compound	system	theory	Ti-F distance (breaking bond) [Å]	Ti-F Mayer bond order (breaking bond)	Si-H distance (breaking bond) [Å]	Si-H Mayer bond order (breaking bond)	Ti-H distance (forming bond) [Å]	Ti-H Mayer bond order (forming bond)
gas-phase ligand-exchange TS for TiHF₃ + SiH₄ → TiH₂F₂ + SiH₃F	via the spin-singlet route	ωB97X-D3(BJ)	1.99	0.39	1.71	0.42	1.76	0.55